Computed values

At the DFT-r2SCAN level, a neutral vacancy on the H sublattice in cubic KBaCoH6 (space group F-43m, cubic) (36-atom cell, from the pure elements) shows an E_f of 1.21 eV.
According to DFT-r2SCAN, orthorhombic Cd6ZnS7 (space group F222, orthorhombic) has a unit cell dimension a of 5.787 Å, a cell parameter along the b axis of 5.788 Å and a unit cell dimension c of 40.92 Å.